When the N_i–S_C center in 4H-SiC (4H polytype, charge -1, on the C site with 4 Si at 1.88 to 1.90 Å, atom: S with 4 Si at 2.08 to 2.28 Å and 1 N at 2.36 Å, part of the defect) is calculated with PBEsol ΔSCF on r²SCAN geometries (remark: such values missed their lab check, which had only other elements), the S 2p core-level shift with respect to S_C in the +2 charge state is -2.10 eV.